Computed values

Q: What does HISS give for Se substituting for Cl in a sheet of InAlCl6 (1 in 24)?
A: The computed largest Eg near the Fermi energy is 2.975 eV, the computed highest occupied to lowest unoccupied eigenvalue gap is 2.975 eV, the total spin moment per cell is 1 Bohr magnetons and the largest atomic spin magnetic moment is 0.650 Bohr magnetons.

Q: What does RS-DDH give for a substitutional Bi impurity at the Te site (10-fold site) in La2STe2 (space group Cmc2_1, No. 36) (sublattice concentration 1/12)?
A: The computed largest Eg near the Fermi energy is 0.988 eV, the computed highest occupied to lowest unoccupied eigenvalue gap is 0.988 eV, the total spin moment per cell is 1 Bohr magnetons and the largest atomic spin magnetic moment is 0.409 Bohr magnetons.